DFT results

HfZrN2 (I41/amd), neutral N vacancy, 32-atom cell | PBE | average outward relaxation of the first-neighbor shell around the defect: 0.024 Å | maximum displacement of a host atom from its unrelaxed position: 0.044 Å
Ti2GeSi3 (C2), neutral Si-on-Ti antisite (next to 3 Ge and 7 Si), 36-atom cell | PBE | average outward relaxation of the first-neighbor shell around the defect: 0.053 Å | maximum displacement of a host atom from its unrelaxed position: 0.113 Å
Sc₄In₃N₇ (No. 12), neutral Sc-on-In antisite defect (Sc_In) (site 2 of 2), 28 atoms/cell | r2SCAN | average outward relaxation of the first-neighbor shell around the defect: -0.047 Å | maximum displacement of a host atom from its unrelaxed position: 0.068 Å
ordered Ga₀.₇₅Al₀.₂₅As (No. 38), neutral As-on-Ga antisite defect (As_Ga) (site 2 of 2), 32 atoms/cell | PBEsol | average outward relaxation of the first-neighbor shell around the defect: 0.123 Å | maximum displacement of a host atom from its unrelaxed position: 0.143 Å